Calculated properties

SrY2F8 (space group C2/m, #12) | r²SCAN | electron mass (at 8° from the normal to the ab plane) 1.0 m_e | electron mass (at 8° from a) 1.1 m_e | electron mass (along b) 1.4 m_e
CsBiSnI6 (space group P312, #149) | r2SCAN + SOC | valence spin splitting 87 meV | conduction spin splitting 58 meV | conduction spin splitting coefficient α 0.46 eV Å
BaAg6In6 (space group Immm, #71) | r²SCAN | interband ε2 (0.5 eV) 88 | interband ε2 (0.75 eV) 69 | interband ε2 (1 eV) 61 | interband ε2 (1.25 eV) 48 | interband ε2 (1.5 eV) 37 | interband ε2 (2 eV) 22
AuNb2S6 (space group C2/m, #12) | r2SCAN+rVV10 | elastic constant (C11) 42.6 GPa | elastic constant (C12) 10.1 GPa | elastic constant (C13) 20.2 GPa | elastic constant (C22) 201 GPa | elastic constant (C23) 32.9 GPa | elastic constant (C33) 168 GPa